According to r2SCAN, interstitial He in RbZr2Ir3Pd2Al2As2 (space group P-3m1) has a difference in total cell magnetic moment (with minus without one interstitial He atom) of 0.00 μ_B. According to r2SCAN, interstitial He in Ti2(CN2)N2 (space group Immm) has a difference in total cell magnetic moment (with minus without one interstitial He atom) of 0.00 μ_B. According to r2SCAN, He in an interstitial position in Al$_5$ZnPd$_5$ (space group P3m1, No. 156) has a difference in total cell magnetic moment (with minus without one interstitial He atom) of 0.00 μ_B. At the r2SCAN level, He in an interstitial position in Ta$_3$Si$_2$ (space group I$\bar{4}$2m, No. 121) shows a difference in total cell magnetic moment (with minus without one interstitial He atom) of 0.00 μ_B.